Formula	Space group	Case	Functional	Remark	Result
ordered In0.875Al0.125P0.25Sb0.75	Pm	Ti-for-In substitution (site 3 of 7), 1 in every 14 substituted	r2SCAN+D3(BJ)	-	total spin magnetic moment of the cell 0.992 Bohr magnetons; maximum site-projected spin moment 0.861 Bohr magnetons
wurtzite CdSe	-	Ti-for-Cd substitution, x_Ti = 5.56%	BEEF-vdW	doubtful: the moment doesn't fit the electron count, so bands are partly filled on this k-mesh	total spin magnetic moment of the cell 1.752 Bohr magnetons; maximum site-projected spin moment 1.364 Bohr magnetons
hafnium vanadium tin sulfide Hf2VSnS8	P2/m	neutral vacant Hf site, 36-atom supercell	r2SCAN+D3(BJ)	-	total spin magnetic moment of the cell 0.997 Bohr magnetons; maximum site-projected spin moment 0.294 Bohr magnetons
intermetallic CrAu8	I4/mmm	Pd-for-Au substitution (next to 10 Au and 2 Cr), 1 in every 24 substituted	r²SCAN	doubtful	total spin magnetic moment of the cell 13.78 Bohr magnetons
MgZn3O4	Cc	Cu substituting for Zn (site 3 of 3), 1 in 12	r²SCAN	-	total spin magnetic moment of the cell 1 Bohr magnetons; maximum site-projected spin moment 0.671 Bohr magnetons
cadmium tin oxide Cd2SnO4	Pbam	Cu-for-Sn substitution, 1 in every 4 substituted	PBEsol+U	doubtful	total spin magnetic moment of the cell 0.060 Bohr magnetons; maximum site-projected spin moment 0.026 Bohr magnetons
intermetallic Ta4Mn5Al	P4/mmm	neutral vacant Al site, 40-atom supercell	r²SCAN	doubtful	total spin magnetic moment of the cell 18.31 Bohr magnetons
radium iodide RaI4	P-1	Te-for-I substitution (site 2 of 4), 1 in every 24 substituted	r²SCAN	-	total spin magnetic moment of the cell 1 Bohr magnetons; maximum site-projected spin moment 0.490 Bohr magnetons
scheelite-type BaMoO4	I41/a	Gd substituting for Mo, 1 in 4	r²SCAN	-	total spin magnetic moment of the cell 4 Bohr magnetons; maximum site-projected spin moment 6.675 Bohr magnetons
intermetallic TaRuFeAl	F-43m	neutral Fe-on-Ta antisite defect, 32-atom supercell	r2SCAN+rVV10	doubtful: the moment doesn't fit the electron count, so bands are partly filled on this k-mesh	total spin magnetic moment of the cell 3.222 Bohr magnetons; maximum site-projected spin moment 3.018 Bohr magnetons
BaZrAs2O8	C2/m	Y-for-Ba substitution, 1 in every 4 substituted	r2SCAN+D3(BJ)-ATM	doubtful: the moment doesn't fit the electron count, so bands are partly filled on this k-mesh	total spin magnetic moment of the cell 0.613 Bohr magnetons; maximum site-projected spin moment 0.059 Bohr magnetons
magnesium cadmium zinc telluride Mg2CdZn3Te6	P1	In-for-Mg substitution (site 2 of 2), 1 in every 4 substituted	r2SCAN+rVV10	doubtful	total spin magnetic moment of the cell 0.331 Bohr magnetons; maximum site-projected spin moment 0.078 Bohr magnetons
hafnium vanadium oxide HfVO4	C2/m	P-for-O substitution (site 1 of 4), 1 in every 24 substituted	GGA-PBEsol	-	total spin magnetic moment of the cell 5 Bohr magnetons; maximum site-projected spin moment 0.728 Bohr magnetons
gallium aluminum phosphide GaAl2P3	P6_3mc	neutral vacant P site (next to 3 Al and 1 Ga), 36-atom supercell	GGA-PBEsol	doubtful: the moment doesn't fit the electron count, so bands are partly filled on this k-mesh	total spin magnetic moment of the cell 0.875 Bohr magnetons; maximum site-projected spin moment 0.083 Bohr magnetons
ordered YIn0.5Al0.5N2	Pm	neutral vacant In site, 32-atom supercell	optB86b-vdW	-	total spin magnetic moment of the cell 3 Bohr magnetons; maximum site-projected spin moment 0.423 Bohr magnetons
chromium iodide CrI3	P-31m	neutral interstitial H, 24-atom supercell	r2SCAN+D3(BJ)	-	total spin magnetic moment of the cell 19 Bohr magnetons; maximum site-projected spin moment 3.360 Bohr magnetons
Ga2S2Te	I4_1md	As-for-Te substitution, 1 in every 6 substituted	r2SCAN+rVV10	-	total spin magnetic moment of the cell 1 Bohr magnetons; maximum site-projected spin moment 0.445 Bohr magnetons
Cs6Fe2O5	Cm	Cr substituting for Fe (site 1 of 2), 1 in 4	rev-vdW-DF2+U	-	total spin magnetic moment of the cell 2 Bohr magnetons; maximum site-projected spin moment 3.582 Bohr magnetons
Sn3F8	P21/c	As substituting for Sn (6-fold site), 1 in 12	DFT-LDA	-	total spin magnetic moment of the cell 0.998 Bohr magnetons
HfPtS3Se	-	P substituting for Se in a sheet, 16.7% P	v2-sregTM	-	total spin magnetic moment of the cell 1 Bohr magnetons; maximum site-projected spin moment 0.299 Bohr magnetons
O1-NiO2	-	Br-for-O substitution, x_Br = 8.33%	optB88-vdW	-	total spin magnetic moment of the cell 1 Bohr magnetons; maximum site-projected spin moment 0.204 Bohr magnetons
copper vanadium sulfide Cu3VS4	I-42m	neutral vacant vanadium site, 32-atom supercell	vdW-DF2	doubtful	total spin magnetic moment of the cell 0.025 Bohr magnetons; maximum site-projected spin moment 0.002 Bohr magnetons
titanium chromium telluride Ti3CrTe8	R-3m	neutral interstitial O, 24-atom supercell	HSE12s	-	total spin magnetic moment of the cell 5.76 Bohr magnetons; maximum site-projected spin moment 3.452 Bohr magnetons
cubic perovskite SrTiO3	-	neutral Ti-on-Sr antisite defect, 40-atom supercell	r²SCAN	doubtful: the cell's symmetry or starting geometry may have kept it from a lower structure	total spin magnetic moment of the cell 2 Bohr magnetons; maximum site-projected spin moment 1.671 Bohr magnetons